{"compound": "defect chalcopyrite HgIn2Te4", "space_group": "I-4", "system": "neutral Ne interstitial, 35-atom cell", "method": "PBEsol", "largest shift of a host atom [Å]": 0.259}
{"compound": "Janus PtSSe", "space_group": "P3m1", "method": "PBE+D3(BJ)", "volume [Å³ per atom]": 18.4}
{"compound": "Fe3Ni2(110) surface", "space_group": "I4/mmm", "system": "7.1 Å thick layer", "method": "PBEsol", "computed band gap [eV]": 0.00}
{"compound": "ordered In0.5Al0.5P0.5Sb0.5(11-20) surface", "space_group": "P3m1", "system": "6.4 Å thick layer", "method": "PBE", "mean distance to the nearest neighbour [Å]": 2.513, "distance between the film's outermost nuclei [Å]": 5.204, "shortest distance between two atoms [Å]": 2.353}
{"compound": "ordered Al0.3In0.5Ga0.2As", "space_group": "Pm", "method": "PBEsol", "volume [Å³ per atom]": 25.4}
{"compound": "ordered In0.5Ga0.5Se", "system": "sheet", "method": "HSE06@PBE", "electron affinity [eV]": 4.10}
{"compound": "FePtNi2", "space_group": "Pmmm", "method": "EAM (force field)", "lowest optical phonon at the zone centre (negative if imaginary) [cm⁻¹]": 71.43}
{"compound": "In3GaAs2Sb2", "space_group": "Pm", "system": "neutral In vacancy (site 2 of 3), 32-atom cell", "method": "revPBE", "density of states within about 0.4 eV of the Fermi level [states/eV per atom]": 0.218}
{"compound": "CoNiGe2(010) surface", "space_group": "Pmc21", "system": "17.6 Å thick layer", "method": "r2SCAN", "computed band gap [eV]": 0.00}
{"compound": "ordered Sn0.5Ge0.5O2(001) surface", "space_group": "P21/c", "system": "7.5 Å thick layer", "method": "rigid-ion Morse (force field)", "surface energy [J/m²]": 2.16}
{"compound": "Ga2AlPAs2", "space_group": "P3m1", "system": "(11-20) surface, 4.0 Å film", "method": "HSE06@PBE", "ionization potential [eV]": 5.91}
{"compound": "ordered Sn0.0625Ge0.0625Si0.875", "space_group": "Amm2", "method": "HSE06", "remark": "doubtful: it includes the strain energy of another functional's geometry", "energy of mixing from GeSi7 and SnSi7 in the Pmm2 structure [meV/atom]": 3.447}
{"compound": "SrCu4As2", "space_group": "R-3m", "system": "(10-10) surface, 4.9 Å film", "method": "PET-OMat-S (machine-learned potential)", "surface energy [J/m²]": 0.92}
{"compound": "silicon-I", "system": "neutral vacancy (Va_{Si}), 54-site supercell", "method": "HSE03", "remark": "doubtful", "net spin moment of the cell [μB]": 2}
{"compound": "rutile hafnium oxide(100) surface", "space_group": "P42/mnm", "system": "12.0 Å thick layer", "method": "PBEsol", "electron affinity [eV]": 3.75, "experiment": "HfO2 (phase not stated): electron affinity = 2.7 eV"}
{"compound": "CdAl2S2O2", "space_group": "Imma", "method": "r2SCAN", "mean distance from S to its 4 nearest neighbours [Å]": 2.383}
{"compound": "CdMnSe2", "space_group": "C2/m", "system": "neutral Mn on the Cd site (Mn_{Cd}), 32-site supercell", "method": "PBEsol", "remark": "doubtful: the result may have an error that comes from the set-up or the analysis", "mean outward shift of the defect site's first shell of neighbours [Å]": -0.074}
{"compound": "Sc3In2GaN6", "space_group": "C2/m", "system": "(010) surface, 9.6 Å film", "method": "r2SCAN", "electron affinity [eV]": 3.27}
{"compound": "NbCr2", "space_group": "P63/mmc", "method": "optB88-vdW", "density of states within about 0.4 eV of the Fermi level [states/eV per atom]": 1.114}
{"compound": "Ga2S3", "space_group": "R-3", "method": "r²SCAN+rVV10", "computed smallest direct gap [eV]": 1.253, "experiment": "Ga2S3 (Cc): band gap = 3.2 eV"}
{"compound": "ScCoSn", "space_group": "Fmmm", "system": "Ni replacing Co (Ni_{Co}), 25% Ni doping", "method": "revPBE", "density of states within about 0.4 eV of the Fermi level [states/eV per atom]": 0.983, "net spin moment of the cell [μB]": 0.001, "largest spin moment on one atom [μB]": 0.002}
{"compound": "Si2CGe", "space_group": "P3m1", "system": "B substituting for C (site 1 of 2), 1 in 8", "method": "PBE", "substitution energy [eV]": -0.97}
{"compound": "tetragonal yttrium oxychloride", "system": "Sr replacing Y (Sr_{Y}), substituted fraction x = 1/8", "method": "r2SCAN", "net spin moment of the cell [μB]": 0.999, "largest spin moment on one atom [μB]": 0.128}
{"compound": "ordered Zn0.5Hg0.5In2S4", "space_group": "F-43m", "method": "revPBE", "hole mass (harmonic mean over directions) [m_e]": 1.094, "energy of mixing from ZnIn2S4 and HgIn2S4 in the Fd-3m structure [meV/atom]": 7.775}
{"compound": "Ti2Cl3I3", "space_group": "Pm", "method": "optB88-vdW", "net magnetic moment [μB per atom]": 0.00}
{"compound": "Ba2RuTaO6", "space_group": "Fm-3m", "system": "Ge substituting for Ta, 1 in 4", "method": "revTPSS", "density of states within about 0.4 eV of the Fermi level [states/eV per atom]": 0.316, "spin polarisation near the Fermi level [%]": -69.08, "net spin moment of the cell [μB]": 5.053, "largest spin moment on one atom [μB]": 0.926}
{"compound": "Cd2Sn2GeO8", "space_group": "P-1", "system": "V substituting for Sn, 1 in 4", "method": "WC", "net spin moment of the cell [μB]": 0.926, "largest spin moment on one atom [μB]": 0.910}
{"compound": "chromium trioxide (CrO3)", "space_group": "Ama2", "system": "N replacing O (N_{O}) (site 1 of 3), 16.7% N doping", "method": "PBE+D3(BJ)", "net spin moment of the cell [μB]": 1}
{"compound": "rutile magnesium fluoride(001) surface", "system": "10.8 Å thick layer", "method": "PBEsol", "remark": "doubtful: it includes the strain energy of another functional's geometry", "surface energy [J/m²]": 1.04}
{"compound": "Al3PAs2(11-20) surface", "space_group": "P3m1", "system": "9.9 Å thick layer", "method": "HSEsol", "ionization potential [eV]": 5.96}
{"compound": "InGaZnO4", "space_group": "R3m", "system": "Hg substituting for Ga, 1 in 4", "method": "LDA", "remark": "doubtful: the moment doesn't fit the electron count, so bands are partly filled on this k-mesh", "net spin moment of the cell [μB]": 0.500, "largest spin moment on one atom [μB]": 0.107}
{"compound": "bismuth oxyselenide (Bi2O2Se)", "space_group": "I4/mmm", "system": "(101) slab, 11.1 Å thick layer", "method": "HSE06@PBE", "electron affinity [eV]": 2.97}